Calculated properties

At the r2SCAN+rVV10+SOC level, a free-standing 2D crystal of HfMoSn<sub>3</sub>Se<sub>10</sub> (hafnium molybdenum tin selenide) in Cm (2L) shows a work function φ of 5.7 eV.

At the HSE06 level, a (10-11)-oriented surface of rhombohedral Co<sub>6</sub>Ru in R-3, No. 148 (slab thickness = 8.3 Å) shows a work function φ of 4.4 eV.

At the HSE06 level, a (001)-oriented surface of tetragonal SnCuPd in I4/mmm, No. 139 (slab thickness = 20.3 Å) shows a work function φ of 4.5 eV.

At the PBEsol level, a (001)-oriented surface of orthorhombic PtTa in Pmma, No. 51 (slab thickness = 10.0 Å) shows a work function φ of 4.2 eV.

According to HSE06, a (100)-oriented surface of orthorhombic Ru<sub>5</sub>Nb<sub>2</sub>Ta in Pbam, No. 55 (slab thickness = 10.8 Å) has a work function φ of 4.0 eV.

According to r2SCAN, a (110)-oriented surface of tetragonal Fe<sub>2</sub>Sc<sub>3</sub>Mg in P4/mmm, No. 123 (slab thickness = 8.8 Å) has a work function φ of 3.6 eV.

At the LDA level, a (110)-oriented film of GaCoGe (roughly 10 angstroms thick, using the ordered phase's crystallographic axes, outermost cobalt atoms replaced by iron) shows a work function φ of 4.9 eV.

According to PBEsol, a (11-20)-oriented surface of hexagonal BiAgYb in P6<sub>3</sub>mc, No. 186 (slab thickness = 9.6 Å) has a work function φ of 3.6 eV.

At the HSE06 level, a (11-20)-oriented surface of hexagonal GaZnMg in P-6m2, No. 187 (slab thickness = 13.0 Å) shows a work function φ of 4.2 eV.

At the HSE12 level, a (110)-oriented surface of orthorhombic CoNbTa in Fmmm, No. 69 (slab thickness = 8.5 Å) shows a work function φ of 4.1 eV.

According to r2SCAN, a (001)-oriented surface of tetragonal Ni<sub>4</sub>TiP<sub>2</sub> in P4<sub>2</sub>/mnm, No. 136 (slab thickness = 3.5 Å) has a work function φ of 4.8 eV.

According to LDA, a (0001)-oriented surface of trigonal RhIr<sub>2</sub> in P-3m1, No. 164 (slab thickness = 6.6 Å) has a work function φ of 5.7 eV.